Calculated properties

KPtGe2 in Cmcm by r2SCAN meta-GGA → volume 22.2 Å³/atom